Calculated properties

According to rev-vdW-DF2, SiH$_{2}$SiH$_{2}$* dissociation to 2 SiH$_{2}$* on the Si termination of NbSi$_{2}$(10$\bar{1}$2) (remark: this method missed its lab check; an adsorbate has partly split) has a barrier height from the adsorbed reactant to the transition state of 0.29 eV. According to r2SCAN+rVV10//rev-vdW-DF2, the NO_ads → N_ads + O_ads step on Si-terminated TiSi$_{2}$(111) with the C54 structure (remark: the same calculation in rev-vdW-DF2 missed its lab check) has a barrier height from the adsorbed reactant to the transition state of 0.10 eV. According to r2SCAN+rVV10//rev-vdW-DF2, the reaction cyclo[CH2CH2CH2CH2CH2]* → cyclo[CH2CH2CH2CH2CH]* + H* on Al/Ni-terminated NiAl(110) (remark: the same calculation in rev-vdW-DF2 missed its lab check) has a barrier height from the adsorbed reactant to the transition state of 1.24 eV and an E$_{a}$,app (from the gas-phase reactant) of 0.83 eV. At the optB88-vdW//rev-vdW-DF2 level, Ir(CH$_{2}$CHCH$_{2}$)$_{2}$* → Ir(CH$_{2}$CHCH$_{2}$)(CH$_{2}$CHCH)* + H* on Ir(211) (remark: the same calculation in rev-vdW-DF2 missed its lab check) shows a barrier height from the adsorbed reactant to the transition state of 0.48 eV.